First-principles data

We ran PET-OMAD-S (machine-learned potential) on Al₂B₆N₅P₃ (space group P3m1) and found that its bulk modulus K is 206 GPa. We ran MACE-MPA-0 (machine-learned potential) on Au₂ZnGe (space group Fm3̄m) and found that its bulk modulus K is 96 GPa.